## thermal ALD of Ru on Ru(10-11) from Ru(dmbd)(CO)3, then HCOOH, doses: 10 Pa for 2 s then 100 Pa for 10 s, with 5 s purges, dmbd: 2,3-dimethylbutadiene
a mean-field microkinetic model on r2SCAN+rVV10//rev-vdW-DF2 (worse than guessing on published processes) results
remark: this model missed its lab check; the precursor already loosens a ligand as it lands; the model has no sink for the precursor's carbon, so any that stays limits growth; no sign that the precursor is stable
upper temperature limit of the ALD window (scanned from 50 to 400 °C): 400 °C